Simulation summary

With transition-state theory on optB88-vdW//r2SCAN+rVV10, we obtain for the reaction Mo(PhEt)2 → C16H19Mo* + H* (by C-H scission; Mo(PhEt)2 = bis(ethylbenzene)molybdenum) at a full inhibitor layer of aniline (bound by aniline → C6H6N* + ½ H2; 2.7 per nm²), less one molecule per cell, on bare W(110) (1.48 nm² cell, gas at 10 Pa) (remark: not checked against measurements; crowded by its periodic images; with estimated vibrations) a log10 of the rate constant of the reaction from the adsorbed state in s⁻¹ (250 °C) of 9.4.
With rev-vdW-DF2//r2SCAN+rVV10, we obtain for the reaction EtOH → OEt* + H* (by O-H scission, on the surface's metal atoms; EtOH = ethanol) on bare c-TaN(100) (distorted) (1.54 nm² surface unit cell) (remark: r2SCAN+rVV10 missed its lab check on barriers; a structure isn't fully relaxed; its electronic state is in doubt; the ideal slab's distortion is peculiar to this cell) an activation barrier (from the adsorbed state) of 0.71 eV and a transition-state energy (relative to the separated reactants) of -0.38 eV.
Calculations on the reaction O-H* + RuCpEt(CO)2 → O-Ru(C5H5)(CO)2* + C2H6 (RuCpEt(CO)2 = dicarbonyl(cyclopentadienyl)(ethyl)ruthenium) at a full inhibitor layer of acetic acid (bound by AcOH + OH* → C2H3O2* + H2O; 3.4 per nm²) on amorphous SiO₂ surface with an OH density of 4.1 nm⁻² (10 Pa gas pressure, 1.45 nm² cell) with transition-state theory on r2SCAN+rVV10 (remark: not checked against measurements; a higher saddle may lie on the way; a spectator ligand has slipped on or left its metal; an unconfirmed saddle; one patch of a glass that a learned potential made; the slab has a lower form; with estimated vibrations) yield a log10 of the prefactor of the reaction from the adsorbed state in s⁻¹ (250 °C) of 12.8 and a log10 of the rate constant of the reaction from the adsorbed state in s⁻¹ (250 °C) of -17.6.
With transition-state theory on r2SCAN+rVV10, we obtain for bis(tert-butylimido)bis(dimethylamido)molybdenum adsorbed on H-passivated Si(100)-2×1 with each dimer atom bonded to one H (10 Pa gas pressure, 2.36 nm² cell) (remark: not checked against measurements) a log10 of the equilibrium fractional coverage by the intact molecule, ignoring reactions (250 °C) of -9.9.
With r2SCAN+rVV10, we obtain for the reaction Ta(NtBu)(NMe2)3 → Ta(NtBu)(NMe2)2* + NMe2* (Ta(NtBu)(NMe2)3 = (tert-butylimido)tris(dimethylamido)tantalum) at a full inhibitor layer of butanethiol (bound by BuSH → C4H9S* + ½ H2; 6.1 per nm²), less one molecule per cell, on clean (111) facet of Cu (1.48 nm² surface unit cell) (remark: not checked against measurements; a surface atom is drawn up, over an unknown barrier; an inhibitor lifts off the surface, over an unknown barrier; an unconfirmed saddle; includes a rearrangement of the surface; the inhibitors move aside, over an unknown barrier) a transition-state energy (relative to the separated reactants) of 2.12 eV, an activation barrier (from the adsorbed state) of 2.78 eV and a shift of the transition-state energy by the inhibitor (inhibited less uninhibited surface, each at its best site) of 3.51 eV.
With transition-state theory on optB88-vdW//r2SCAN+rVV10, we obtain for the reaction [C6H6N]* + Si2Cl6 → Cl* + [C6H6N]Si(SiCl3)Cl2 at a full inhibitor layer of aniline (bound by aniline → C6H6N* + ½ H2; 4.5 per nm²) on clean TiN (100) facet (10 Pa gas pressure, 1.78 nm² cell) (remark: not checked against measurements; its electronic state is in doubt; other bonds change too; with estimated vibrations) a log10 of the rate constant of desorption of the gaseous product in s⁻¹ (400 °C) of 10.8.
With r2SCAN+rVV10, we obtain for the reaction Ru(tmm)(CO)3 → Ru(tmm)(CO)2* + CO* (Ru(tmm)(CO)3 = tricarbonyl(trimethylenemethane)ruthenium) at a full inhibitor layer of 1-hexene (bound by BuCHCH2 → C6H11* + ½ H2; 4.4 per nm²) on clean (0001) facet of Ru (1.57 nm² surface unit cell) (remark: not checked against measurements; the inhibitors move aside, over an unknown barrier) a reaction energy (from the separated reactants to the adsorbed products) of -0.23 eV.
With transition-state theory on rev-vdW-DF2//r2SCAN+rVV10, we obtain for the reaction [C12H28NSi]* + Mo(CO)6 → [C12H28NSi]Mo(CO)5* + CO at a full inhibitor layer of (dimethylamino)dimethyl(octyl)silane (bound by SiMe2(nOct)(NMe2) → SiC12H28N* + ½ H2; 2.6 per nm²) on clean (110) facet of Mo (10 Pa gas pressure, 1.54 nm² cell) (remark: not checked against measurements; from a constrained structure, not a true saddle; its electronic state is in doubt; with estimated vibrations) a log10 of the net rate per site in s⁻¹, ignoring competing reactions (150 °C) of -17.4, a log10 of the net rate per site in s⁻¹, ignoring competing reactions (250 °C) of -14.8 and a log10 of the net rate per site in s⁻¹, ignoring competing reactions (350 °C) of -13.0.
Calculations on ethanol adsorbed on (0001) surface of wurtzite CoO bearing 5.7 bridging OH groups per square nanometre, representing cobalt native oxide (1.40 nm² surface unit cell) with transition-state theory on rev-vdW-DF2//r2SCAN+rVV10 (remark: not checked against measurements; includes a rearrangement of the surface; this method nearly closes the oxide's gap) yield a Arrhenius activation energy of molecular desorption (250 °C) of 1.02 eV, a log10 of the rate constant of molecular desorption in s⁻¹ (150 °C) of 4.5, a log10 of the rate constant of molecular desorption in s⁻¹ (250 °C) of 6.9, a log10 of the rate constant of molecular desorption in s⁻¹ (350 °C) of 8.4 and a log10 of the rate constant of molecular desorption in s⁻¹ (450 °C) of 9.5.
Calculations on the reaction Cl* + PH2(tBu) → PH(tBu)* + HCl (PH2(tBu) = (tert-butyl)phosphine) on (2×1)-reconstructed Si₀.₅Ge₀.₅(100) with each dimer atom capped by one Cl (1.22 nm² surface unit cell) with ωB97M-V//r2SCAN+rVV10 (remark: not checked against measurements; one random arrangement of the alloy) yield a reaction energy (from the separated reactants to the separated products) of 0.06 eV.
Calculations on the reaction O-[C6H11]* + HfCl4 → O-HfCl3* + [C6H11]Cl at a full inhibitor layer of 3-hexyne (bound by hexyne + H* → C6H11*; 2.7 per nm²), less one molecule per cell, on W native oxide, modeled as a-WO₃ with 4.1 OH/nm² (10 Pa gas pressure, 1.46 nm² cell) with transition-state theory on HSE06-D3(BJ)//r2SCAN+rVV10 (remark: not checked against measurements; from a constrained structure, not a true saddle; its electronic state is in doubt; one patch of a glass that a learned potential made; other bonds change too; with estimated vibrations) yield a log10 of the net rate per site in s⁻¹, ignoring competing reactions (150 °C) of -19.3, a log10 of the net rate per site in s⁻¹, ignoring competing reactions (250 °C) of -15.4 and a log10 of the net rate per site in s⁻¹, ignoring competing reactions (350 °C) of -12.8.
Calculations on the reaction RuEt(CO)2* + H2 → RuH(CO)2* + C2H6 on amorphous Al2O3 with 7.2 OH per nm², carrying the product of O-H* + RuCpEt(CO)2 → O-RuEt(CO)2* + CpH (10 Pa gas pressure, 1.11 nm² cell) with transition-state theory on r2SCAN+rVV10 (remark: not checked against measurements; a higher saddle may lie on the way; one patch of a glass that a learned potential made; the precursor's own reaction is doubtful; the slab has a lower form) yield a log10 of the net rate per site in s⁻¹, ignoring competing reactions (150 °C) of -4.1, a log10 of the net rate per site in s⁻¹, ignoring competing reactions (250 °C) of -2.9, a log10 of the net rate per site in s⁻¹, ignoring competing reactions (350 °C) of -2.0 and a log10 of the net rate per site in s⁻¹, ignoring competing reactions (450 °C) of -1.4.
With r2SCAN+rVV10, we obtain for the reaction Mo(NtBu)2(NMe2)* + H2 → MoH(NtBu)2* + HNMe2 on hydroxylated monoclinic ZrO2(-111), with 4.5 bridging OH per nm², carrying the product of O-H* + Mo(NtBu)2(NMe2)2 → O-Mo(NtBu)2(NMe2)* + HNMe2 (1.33 nm² surface unit cell) a H-N distance at the transition state (a bond that the reaction forms) of 1.44 Å, a Mo-H distance at the transition state (a bond that the reaction forms) of 1.88 Å, a H-H distance at the transition state (a bond that the reaction breaks) of 0.92 Å, a Zr-N distance at the transition state (a bond that the reaction breaks) of 2.46 Å, a Mo-N distance at the transition state (a bond that the reaction breaks) of 2.57 Å and a lower bound on the transition state's imaginary frequency of 761 cm-1.
Calculations on tris(acetylacetonato)rhodium adsorbed on amorphous Si₃N₄ surface with 4.3 NH₂ nm⁻² and 4.3 NH nm⁻² (10 Pa gas pressure, 2.33 nm² cell) with transition-state theory on r2SCAN+rVV10 (remark: not checked against measurements; one patch of a glass that a learned potential made; the slab has a lower form) yield a log10 of the equilibrium fractional coverage by the intact molecule, ignoring reactions (250 °C) of -5.7.
With transition-state theory on rev-vdW-DF2//r2SCAN+rVV10, we obtain for trichloro(cyclopentadienyl)hafnium adsorbed on a full inhibitor layer of acetic acid (bound by AcOH + OH* → C2H3O2* + H2O; 6.7 per nm²) on amorphous HfO₂ surface with an OH density of 6.7 nm⁻² (10 Pa gas pressure, 1.19 nm² cell) (remark: not checked against measurements; one patch of a glass that a learned potential made; with estimated vibrations) a log10 of the equilibrium fractional coverage by the intact molecule, ignoring reactions (250 °C) of -7.1.
Calculations on the reaction O-H* + Hf(NMe2)4 → O-Hf(NMe2)3* + HNMe2 (Hf(NMe2)4 = tetrakis(dimethylamido)hafnium) at a full inhibitor layer of (dimethylamino)trimethylsilane (bound by SiMe3(NMe2) + H* → SiC3H9* + C2H7N; 2.8 per nm²) on hydroxylated (0001) surface of wurtzite ZnO with 5.6 bridging OH groups per nm² (10 Pa gas pressure, 1.44 nm² cell) with transition-state theory on r2SCAN+rVV10 (remark: not checked against measurements; the polar slab has an unscreened field; with estimated vibrations) yield a log10 of the prefactor of the reaction from the adsorbed state in s⁻¹ (250 °C) of 7.7 and a log10 of the rate constant of the reaction from the adsorbed state in s⁻¹ (250 °C) of -19.4.
With optB88-vdW//r2SCAN+rVV10, we obtain for the reaction RuO4 → Ru* + O* + O* + O* + O* (in which further bonds part too) on clean (110) facet of Ta (1.23 nm² surface unit cell) (remark: not checked against measurements; other bonds change too) a reaction energy (from the separated reactants to the adsorbed products) of -15.61 eV.